1. clean Ag(111) surface after uptake of 10.4 H atoms/nm², 0.86 nm^2 surface supercell: r²SCAN+rVV10 (remark: from a provisional projection) mean ICOHP of the intact back bonds to Ag before the modification (surface Ag bonded to 2 H of the added atoms) -0.62 eV, mean ICOHP of the intact back bonds to Ag after the modification (surface Ag bonded to 2 H of the added atoms) -0.54 eV